Computed values

With r²SCAN, we obtain for the (11-20) surface plane of hafnium(IV) nitride (Hf3N4) [#166] (5.1 Å slab) a surface energy σ of 2.61 J m⁻².

Calculations on Li6SnSi2F18 [#143] with optB88-vdW (remark: doubtful) yield an orientationally averaged effective hole mass (harmonic average) of 6.031 mₑ.

With LDA, we obtain for Ca6AlFeO2 [#225] (remark: doubtful) an enthalpy of formation of -1.24 eV per atom.

With HSE, we obtain for the As_Sb (q = 0) defect (site 1 of 4) in In8P3AsSb4 [#6] (relative to the pure elements, supercell of 32 atoms) (remark: doubtful: it includes the strain energy of another functional's geometry) an E_form of -0.32 eV.

Calculations on GaBP2 [#26] with DSH yield a calculated largest E_g near the Fermi energy of 1.020 eV and a calculated occupied-unoccupied gap of 1.020 eV.

With LDA, we obtain for SnPtO4 [#65] (remark: doubtful: it includes the strain energy of another functional's geometry) an enthalpy of formation of -1.46 eV per atom.

Calculations on a neutral O interstitial in ZrPd14Au [P4/mmm] (32-atom cell, from the pure elements) with r²SCAN yield an E_form of 0.11 eV.

Calculations on the (11-20) surface plane of La2CuSi [#160] (4.2 Å slab) with r²SCAN yield a surface energy σ of 0.98 J m⁻².

Calculations on the V_In (q = 0) defect (site 1 of 3) in In5AlAs6 [#2] (cell size N_atoms = 36) with rev-vdW-DF2 yield a density of states N(E) averaged over approximately E_F ± 0.4 eV of 0.405 states/eV per atom.

With r²SCAN, we obtain for HfVS2Te2 [#10] a density of states N(E) averaged over approximately E_F ± 0.2 eV of 0.419 states/eV per atom, an electron spin polarization in an energy window around E_F of 62.35 % and a largest single-site spin moment (m_max) of 1.526 μB.

Calculations on the V_Pd (q = 0) defect in Rh2PdZn9 [#123] (cell size N_atoms = 48) with r²SCAN yield a density of states N(E) averaged over approximately E_F ± 0.4 eV of 0.343 states/eV per atom.

With rev-vdW-DF2, we obtain for LaLuO2Bi2S4 [#74] a mixing energy relative to LuOBiS2 and LaOBiS2 in the P4/nmm structure of 3.331 meV atom⁻¹.